[r2SCAN+rVV10] Sn₂GeSSe₅, antimony-on-tin substitution (next to 2 S and 4 Se) in a sheet, site fraction 1/6 (remark: doubtful): theoretical widest band gap in the vicinity of the Fermi level = 0.482 eV
[PBE+D3(BJ)] SnCdTe2 in R-3m, (11-20) surface, 8.6 Å film: average DOS within approximately ±0.2 eV of the Fermi level = 0.123 states/eV per atom
[PW91] insizwaite (platinum dibismuthide), zinc-on-platinum substitution, 25% Zn doping: average DOS within approximately ±0.4 eV of the Fermi level = 0.510 states/eV per atom
[PBE] Cu₄Zn in P6̄m2, iron-on-copper substitution (site 4 of 5), 4.17% Fe doping: length of lattice vector a = 2.596 Å, lattice constant c = 21.04 Å, mean dopant–neighbour distance over the 12 closest atoms = 2.567 Å, volume change per atom = -0.404 %
[PW91] Ba₂AgSb (110) in Fm3̄m, 11.6-Å-thick slab: theoretical band-gap energy = 0.1 eV
[LDA] Sc3GaN4 in I4/mmm, (100) surface, 6.7 Å film: EA = 3.3 eV
[PET-MAD-S 1.6 (machine-learned potential)] LiIn (110) in Pm3̄m, 9.4-Å-thick slab: surface energy σ = 0.5 J/m²
[PBE] CuZnS₄ in P2₁/c: formation energy per atom = -0.2 eV per atom
[WC] Li₅TaO₅ in C2/m, neutral tantalum on the lithium site (site 2 of 3), 33-atom cell, chemical potentials of the pure elements (remark: doubtful: it includes the strain energy of another functional's geometry): formation enthalpy = 4.1 eV
[PBE+D3] InBiSb6Te12 in Pm (remark: doubtful): G_Hill = 17.47 GPa, VRH-averaged elastic modulus E = 44.12 GPa, ν (Hill average) = 0.262
[PBEsol] BAlNP (112̄0) in R3m, 4.7-Å-thick slab: EA = 4.7 eV
[PBEsol] TiNbO₄ (100) in Cmmm, 6.6-Å-thick slab: mean NN distance = 1.897 Å, film thickness measured between the outermost atomic centers = 6.226 Å, minimum interatomic distance = 1.810 Å